Computed values

AlInPAs (space group R3m), (11-20) surface plane, film thickness 6.1 Å by PBEsol -> surface energy γ 0.7 J/m²
PdIrGe (space group P4/nmm), (100) surface plane, film thickness 7.7 Å by RPBE (remark: doubtful: it includes the strain energy of another functional's geometry) -> surface energy γ 1.3 J/m²
MgCaH4 (space group P2_1/m), (100) surface plane, film thickness 11.5 Å by PBE -> surface energy γ 0.7 J/m²
GaBNSb (space group R3m), (11-20) surface, 5.2 Å film by PET-OMat-S (machine-learned potential) -> surface energy γ 0.4 J/m²
ordered Sn1.5Ge0.5C (space group P3m1), (11-20) surface plane, film thickness 7.6 Å by PBEsol -> surface energy γ 0.9 J/m²
rock-salt ZnO (space group Fm-3m), (001) surface, 8.5 Å film by LDA (remark: doubtful: it includes the strain energy of another functional's geometry) -> surface energy γ 1.0 J/m²
Hf3CN2 (space group P-3m1), (10-10) surface plane, film thickness 8.4 Å by PET-OMAD-S (machine-learned potential) -> surface energy γ 3.0 J/m²
Ni3Pd (space group Pmmm), (110) surface plane, film thickness 4.1 Å by MEAM (force field) -> surface energy γ 1.5 J/m²